First-principles data

| compound | space group | system | functional | result |
|---|---|---|---|---|
| Ir-Pd compound Ir₂Pd | I4/mmm | (001) plane strained biaxially by -1.6% | PET-OMat-S (machine-learned potential) | strain energy per atom 9.996 meV/atom; mean in-plane normal stress in the tension-positive convention -7.028 GPa |
| Ca2ScTaO6 | P4/mmm | - | SevenNet-0 (machine-learned potential) | average volume per atom 13 Å^3/atom |
| CrFeCo₄Ge₂ (chromium iron cobalt germanide) | R3̄m | - | PET-OMat-S (machine-learned potential) | frequency of the lowest Γ-point optical mode (negative values denote imaginary frequencies) 127.7 cm⁻¹ |
| CsTlSnF₆ (cesium thallium tin fluoride) | P3m1 | - | PBE | calculated VBM–CBM gap 5.0 eV |